Simulation summary

amorphous InZnO_x (In/Zn = 2/1), O atom (neighbours In at 2.16 Å (which has 4 O), In at 2.18 Å (5 O), In at 2.21 Å (6 O), In at 2.21 Å (6 O); 2.53 Å from the defect) at an O vacancy holding one H (charge -1; as H on metal; the missing O was bonded to 3 In; nearest metals In at 1.7 Å, In at 2.3 Å, In at 2.5 Å, In at 3.0 Å and In at 3.0 Å); r2SCAN (remark: not checked against measurements; a learned potential made the glass; the structure isn't a minimum in HSE06; it may ionize in a larger cell; metals trap two of the electrons, and in HSE06 such forms are almost never as stable as charge +1; without the cell's charged background, about 0.2 eV higher per unit of positive charge; with the core hole its sign may differ); initial-state ΔBE(O 1s) vs. the O mean in the defect-free film: 0.14 eV; initial-state O 1s core-level binding energy shift relative to the same atom in the defect-free structure: -0.38 eV
amorphous In-Ga-Zn oxide (In:Ga:Zn = 1:3:2), O atom (neighbours Ga at 1.91 Å (which has 5 O), Ga at 1.92 Å (4 O), Zn at 1.97 Å (4 O), Ga at 2.28 Å (5 O); 3.67 Å from the defect) at interstitial H (charge -1; as H on metal; nearest metals Ga at 1.8 Å, Zn at 1.8 Å, Zn at 2.8 Å, In at 2.9 Å and Ga at 3.1 Å); r2SCAN (remark: not checked against measurements; a learned potential made the glass; usually not the lowest form at this charge; without the cell's charged background, about 0.2 eV higher per unit of positive charge; with the core hole its sign may differ); initial-state ΔBE(O 1s) vs. the O mean in the defect-free film: -0.60 eV; initial-state O 1s core-level binding energy shift relative to the same atom in the defect-free structure: -0.44 eV
amorphous In₂O₃, O atom (bonded to 4 In; 2.59 Å from the defect) at interstitial H (charge -1; as a hydroxyl; nearest metals In at 2.5 Å, In at 2.6 Å, In at 2.7 Å, In at 2.9 Å and In at 3.0 Å); r2SCAN (remark: not checked against measurements; a learned potential made the glass; it may ionize in a larger cell; metals trap two of the electrons, and in HSE06 such forms are almost never as stable as charge +1; without the cell's charged background, about 0.2 eV higher per unit of positive charge; with the core hole its sign may differ); initial-state ΔBE(O 1s) vs. the O mean in the defect-free film: -0.31 eV; initial-state O 1s core-level binding energy shift relative to the same atom in the defect-free structure: -0.05 eV
amorphous GaZnO_x (Ga/Zn = 1/1), O atom (bonded to 3 Ga and 1 Zn; 3.32 Å from the defect) at interstitial H (charge +1; as a hydroxyl; nearest metals Ga at 2.4 Å, Zn at 2.6 Å, Ga at 2.7 Å, Zn at 2.9 Å and Ga at 3.1 Å); r2SCAN (remark: not checked against measurements; a learned potential made the glass; without the cell's charged background, about 0.2 eV higher per unit of positive charge; with the core hole its sign may differ); initial-state ΔBE(O 1s) vs. the O mean in the defect-free film: 0.11 eV; initial-state O 1s core-level binding energy shift relative to the same atom in the defect-free structure: 0.03 eV
amorphous GaZnO_x (Ga/Zn = 5/1), O atom (bonded to 3 Ga; 2.85 Å from the defect) at an O vacancy holding one H (charge +1; as H on metal; the missing O was bonded to 3 Ga; nearest metals Ga at 1.7 Å, Ga at 2.7 Å, Ga at 2.8 Å, Ga at 3.1 Å and Ga at 3.4 Å); r2SCAN (remark: not checked against measurements; a learned potential made the glass; without the cell's charged background, about 0.2 eV higher per unit of positive charge; with the core hole its sign may differ); initial-state ΔBE(O 1s) vs. the O mean in the defect-free film: -0.16 eV; initial-state O 1s core-level binding energy shift relative to the same atom in the defect-free structure: 0.03 eV
amorphous InZnO_x (In/Zn = 1/5), O atom (bonded to 4 Zn; 3.78 Å from the defect) at an O vacancy holding one H (charge -1; as H on metal; the missing O was bonded to 1 In and 3 Zn; nearest metals Zn at 1.8 Å, Zn at 2.0 Å, Zn at 2.2 Å, In at 2.7 Å and Zn at 3.0 Å); r2SCAN (remark: not checked against measurements; a learned potential made the glass; it may ionize in a larger cell; metals trap two of the electrons, and in HSE06 such forms are almost never as stable as charge +1; includes a lasting rearrangement of the glass; without the cell's charged background, about 0.2 eV higher per unit of positive charge; with the core hole its sign may differ); initial-state ΔBE(O 1s) vs. the O mean in the defect-free film: -0.51 eV; initial-state O 1s core-level binding energy shift relative to the same atom in the defect-free structure: -0.37 eV
amorphous Ga₂O₃, O atom (bonded to 3 Ga; 3.15 Å from the defect) at an O vacancy holding two H (charge +2; as one H on metal and a hydroxyl; the missing O was bonded to 3 Ga; nearest metals Ga at 1.9 Å, Ga at 2.3 Å, Ga at 2.5 Å, Ga at 2.7 Å and Ga at 2.9 Å); r2SCAN (remark: not checked against measurements; a learned potential made the glass; without the cell's charged background, about 0.2 eV higher per unit of positive charge; with the core hole its sign may differ); initial-state ΔBE(O 1s) vs. the O mean in the defect-free film: -0.33 eV; initial-state O 1s core-level binding energy shift relative to the same atom in the defect-free structure: -0.17 eV
amorphous InGaZnO_x (In/Ga/Zn molar ratio 1/4/1), O atom (bonded to 1 In and 2 Ga; 3.80 Å from the defect) at an O vacancy (charge 0; the missing O was bonded to 1 In and 2 Ga; nearest metals Ga at 1.3 Å, In at 1.9 Å, Ga at 2.0 Å, Zn at 3.3 Å and Ga at 3.4 Å); r2SCAN (remark: not checked against measurements; a learned potential made the glass; with the core hole its sign may differ); initial-state ΔBE(O 1s) vs. the O mean in the defect-free film: -0.25 eV; initial-state O 1s core-level binding energy shift relative to the same atom in the defect-free structure: -0.01 eV
amorphous InGaZnO_x (In/Ga/Zn molar ratio 1/1/2), O atom (bonded to 1 In, 1 Ga and 1 Zn; 2.73 Å from the defect) at an O vacancy with one H 2.2 Å away (charge -1; as H on metal; the missing O was bonded to 2 Ga and 1 Zn; the metals nearest to the vacant site are Ga at 1.6 Å, Zn at 1.7 Å, Ga at 2.7 Å, Zn at 3.1 Å and Zn at 3.2 Å); r2SCAN (remark: not checked against measurements; a learned potential made the glass; metals trap two of the electrons, and in HSE06 such forms are almost never as stable as charge +1; includes a lasting rearrangement of the glass; without the cell's charged background, about 0.2 eV higher per unit of positive charge; with the core hole its sign may differ); initial-state ΔBE(O 1s) vs. the O mean in the defect-free film: -0.24 eV; initial-state O 1s core-level binding energy shift relative to the same atom in the defect-free structure: -0.15 eV
amorphous InGaO_x (In/Ga = 3/1), O atom (bonded to 4 In; 3.37 Å from the defect) at interstitial H (charge -1; as a hydroxyl; nearest metals Ga at 2.4 Å, In at 2.6 Å, In at 2.7 Å, In at 2.8 Å and In at 2.9 Å); r2SCAN (remark: not checked against measurements; a learned potential made the glass; metals trap two of the electrons, and in HSE06 such forms are almost never as stable as charge +1; includes a lasting rearrangement of the glass; without the cell's charged background, about 0.2 eV higher per unit of positive charge; with the core hole its sign may differ); initial-state ΔBE(O 1s) vs. the O mean in the defect-free film: -0.02 eV; initial-state O 1s core-level binding energy shift relative to the same atom in the defect-free structure: 0.20 eV
amorphous In-Zn oxide (In:Zn = 1:1), O atom (bonded to 1 In and 2 Zn; to 2 In and 2 Zn without the defect; 3.00 Å from the defect) at an O vacancy (charge +2; the missing O was bonded to 1 In and 2 Zn; nearest metals Zn at 2.0 Å, Zn at 2.1 Å, In at 2.2 Å, Zn at 3.4 Å and Zn at 3.6 Å); r2SCAN (remark: not checked against measurements; a learned potential made the glass; without the cell's charged background, about 0.2 eV higher per unit of positive charge; with the core hole its sign may differ); initial-state ΔBE(O 1s) vs. the O mean in the defect-free film: -0.22 eV; initial-state O 1s core-level binding energy shift relative to the same atom in the defect-free structure: -0.27 eV
amorphous In-Ga oxide (In:Ga = 1:2), O atom (bonded to 2 In and 1 Ga; 2.99 Å from the defect) at an O vacancy (charge +2; the missing O was bonded to 3 In and 1 Ga; nearest metals Ga at 2.3 Å, In at 2.3 Å, In at 2.4 Å, In at 2.7 Å and Ga at 2.9 Å); r2SCAN (remark: not checked against measurements; a learned potential made the glass; without the cell's charged background, about 0.2 eV higher per unit of positive charge; with the core hole its sign may differ); initial-state ΔBE(O 1s) vs. the O mean in the defect-free film: -0.10 eV; initial-state O 1s core-level binding energy shift relative to the same atom in the defect-free structure: -0.05 eV